First-principles data

[HISS] O vacancy with added N near the amorphous Al2O3/amorphous InGa3Zn2O8 interface, 0.4 Å from interface 2 on the amorphous Al2O3 side (remark: one site in one model; shallow levels aren't counted; the defect moves or rebonds away from this site; includes a wider rearrangement of the stack; a more oxidized form may be more stable): energetically favored charge state with the Fermi level at the top of the valence band of amorphous InGa3Zn2O8 = 5 e